Simulation summary

rigid-ion Morse (force field) run on SrZn2O3 (Immm, no. 71) finished: bulk modulus B_0 = 125 GPa